Simulation summary

ligand redistribution WHCl4(g) + SiH4(g) → WH2Cl3(g) + SiH3Cl(g)
functional: ωB97X-D3(BJ)
remark: a structure keeps a stray imaginary mode
length of the new tungsten–hydrogen bond in the first reaction product: 1.67 Å
first-product Mayer bond order for the newly created W–H bond: 0.92
charge on W in the first product from Hirshfeld population analysis: 0.44 e